Calculated properties

tetragonal WCo₂Ni [P4/mmm, No. 123], +2.4% uniaxial strain along [001], other dimensions held
functional: r²SCAN
mean distance to the nearest neighbour: 2.538 Å
shortest distance from Ni to its first shell of neighbours: 2.538 Å
longest distance from Ni to its first shell of neighbours: 2.563 Å

cubic Zr [Fm3̄m, No. 225]
functional: GGA-PBEsol
remark: doubtful
mean distance to the nearest neighbour: 3.159 Å
mean distance from the Zr site to its 12 nearest neighbours: 3.159 Å

rhombohedral CrB₂ [R3̄m, No. 166], +2.4% biaxial strain in the (10-10) plane, other dimensions held
functional: r²SCAN
mean distance to the nearest neighbour: 1.873 Å
shortest distance from Cr to its first shell of neighbours: 2.124 Å
longest distance from Cr to its first shell of neighbours: 2.268 Å

trigonal HfZrNb₂N₄ [P3m1, No. 156], on the lattice of HfZrRu2N4
functional: rev-vdW-DF2
mean distance to the nearest neighbour: 2.107 Å
mean distance from the Nb site to its 3 nearest neighbours: 2.062 Å

tetragonal NaLi₂MoO₄ [I4̄2m, No. 121], on the lattice of NaLi2CrO4
functional: r²SCAN
mean distance to the nearest neighbour: 1.914 Å
mean distance from the Mo site to its 4 nearest neighbours: 1.836 Å

rhombohedral Ti₂Mo₂C₃ [R3m, No. 160], on the lattice of Ti2Cr2C3
functional: GGA-PBEsol
mean distance to the nearest neighbour: 2.035 Å
mean distance from the Mo site to its first shell of neighbours: 2.073 Å

ScIrNiGe2 [I-4m2], on the lattice of ScCoNiGe2
functional: GGA-PBEsol
mean distance to the nearest neighbour: 2.431 Å
mean distance from the Ir site to its 4 nearest neighbours: 2.340 Å

Ru6Al5Sn [Cmmm], on the lattice of Ru6Al5Ge
functional: r²SCAN
mean distance to the nearest neighbour: 2.551 Å
mean distance from the Sn site to its 8 nearest neighbours: 2.617 Å

Sc3BN4 [P-6m2]
functional: r²SCAN
mean distance to the nearest neighbour: 1.835 Å
lattice constant a: 3.751 Å
mean distance from the Sc site to its first shell of neighbours: 2.137 Å

monoclinic ScO₂ [C2/m, No. 12], +2.4% biaxial strain in the (001) plane, other dimensions held
functional: HSE06
mean distance to the nearest neighbour: 1.884 Å
shortest distance from O to its first shell of neighbours: 1.436 Å
longest distance from O to its first shell of neighbours: 2.170 Å

RbPH [P1], on the lattice of CsPH
functional: HSE06
mean distance to the nearest neighbour: 1.977 Å
mean distance from the Rb site to its first shell of neighbours: 3.524 Å

trigonal MnBi₂O₆ [P3̄1m, No. 162]
functional: r²SCAN
remark: not the ground state; doubtful
mean distance to the nearest neighbour: 2.015 Å

orthorhombic LuTaO₄ [Cmc2₁, No. 36], +3% uniaxial strain along [001], other dimensions held
functional: r²SCAN
mean distance to the nearest neighbour: 2.005 Å
shortest distance from Ta to its first shell of neighbours: 1.861 Å
longest distance from Ta to its first shell of neighbours: 2.169 Å

AlB2-type NbB₂, +1.5% shear strain between [11-20] and [0001]
functional: r²SCAN
mean distance to the nearest neighbour: 2.003 Å
shortest distance from B to its first shell of neighbours: 1.792 Å
longest distance from B to its first shell of neighbours: 1.792 Å

monoclinic AlGa₃Sn₄Se₄ [Pm, No. 6], on the lattice of AlGa3Sn4Te4
functional: r²SCAN+rVV10
mean distance to the nearest neighbour: 2.621 Å
mean distance from the Se site to its 3 nearest neighbours: 2.627 Å

Ir, +3% biaxial strain in the (110) plane, other dimensions held
functional: r²SCAN
mean distance to the nearest neighbour: 2.724 Å
shortest distance from Ir to its first shell of neighbours: 2.724 Å
longest distance from Ir to its first shell of neighbours: 2.806 Å

CdTe, +1.5% shear strain between [001] and [110]
functional: HSE06
mean distance to the nearest neighbour: 2.837 Å
shortest distance from Te to its first shell of neighbours: 2.837 Å
longest distance from Te to its first shell of neighbours: 2.846 Å

monoclinic Pd₂PtC₂ [C2, No. 5], on the lattice of Pd2PtB2
functional: r²SCAN
mean distance to the nearest neighbour: 2.005 Å
mean distance from the C site to its 7 nearest neighbours: 2.342 Å

monoclinic MgSn₂O₃ [C2/m, No. 12], -3% biaxial strain in the (001) plane, other dimensions held
functional: HSE06+D3
mean distance to the nearest neighbour: 2.044 Å
shortest distance from Mg to its first shell of neighbours: 1.987 Å
longest distance from Mg to its first shell of neighbours: 1.996 Å

triclinic C₈H₈O₂Te₂ [P1̄, No. 2], +1% biaxial strain in the (001) plane, other dimensions held
functional: HSE06+D3
mean distance to the nearest neighbour: 1.240 Å
shortest distance from Te to its first shell of neighbours: 2.066 Å
longest distance from Te to its first shell of neighbours: 2.122 Å

3R-MoS2 [R3m], +4.5% shear strain between [1-100] and [0001]
functional: HSE06+D3
mean distance to the nearest neighbour: 2.379 Å
shortest distance from Mo to its first shell of neighbours: 2.378 Å
longest distance from Mo to its first shell of neighbours: 2.383 Å

orthorhombic URe₂, +3% biaxial strain in the (001) plane, other dimensions held
functional: r²SCAN
mean distance to the nearest neighbour: 2.636 Å
shortest distance from U to its first shell of neighbours: 2.654 Å
longest distance from U to its first shell of neighbours: 2.654 Å

rhombohedral Y₃ScO₆ [R3̄, No. 148], +2.25% biaxial strain in the (10-10) plane, other dimensions held
functional: HSE06
mean distance to the nearest neighbour: 2.182 Å
shortest distance from O to its first shell of neighbours: 2.131 Å
longest distance from O to its first shell of neighbours: 2.395 Å

orthorhombic HNiSe₂ [Pmn2₁, No. 31], on the lattice of HNiS2
functional: r²SCAN+rVV10
mean distance to the nearest neighbour: 1.903 Å
mean distance from the Se site to its first shell of neighbours: 2.199 Å

monoclinic Mn₂P₂O₇ [C2/m, No. 12], on the lattice of Co2P2O7
functional: r²SCAN
mean distance to the nearest neighbour: 1.615 Å
mean distance from the Mn site to its 6 nearest neighbours: 2.138 Å

monoclinic Hf₂NbSe₆ [C2/m, No. 12], on the lattice of Hf2VSe6
functional: rev-vdW-DF2
mean distance to the nearest neighbour: 2.635 Å
mean distance from the Nb site to its 6 nearest neighbours: 2.622 Å

tetragonal Ni₅PbAs [P4/mmm, No. 123], on the lattice of Ni5GeAs
functional: r²SCAN
mean distance to the nearest neighbour: 2.339 Å
mean distance from the Pb site to its 12 nearest neighbours: 2.579 Å

monoclinic FePd₄Ni₄ [C2/m, No. 12], +2% biaxial strain in the (100) plane, other dimensions held
functional: GGA-PBEsol
mean distance to the nearest neighbour: 2.563 Å
shortest distance from Fe to its first shell of neighbours: 2.609 Å
longest distance from Fe to its first shell of neighbours: 2.722 Å

Sc4ZrNi5 [P4/mmm], +3% shear strain between [001] and [100]
functional: r²SCAN
mean distance to the nearest neighbour: 2.697 Å
shortest distance from Zr to its first shell of neighbours: 2.679 Å
longest distance from Zr to its first shell of neighbours: 2.729 Å

tetragonal La₂Y₂In₂O [I4/mmm, No. 139], on the lattice of La2Sc2In2O
functional: GGA-PBEsol
mean distance to the nearest neighbour: 2.675 Å
mean distance from the Y site to its 2 nearest neighbours: 2.248 Å

Zr3Fe2Cu [Cmmm], +2% biaxial strain in the (001) plane, other dimensions held
functional: r²SCAN
mean distance to the nearest neighbour: 2.758 Å
shortest distance from Cu to its first shell of neighbours: 2.802 Å
longest distance from Cu to its first shell of neighbours: 3.285 Å

Mg2PbZnS4 [P3m1], on the lattice of Mg2HgZnS4
functional: HSE06
mean distance to the nearest neighbour: 2.407 Å
mean distance from the Pb site to its 4 nearest neighbours: 2.758 Å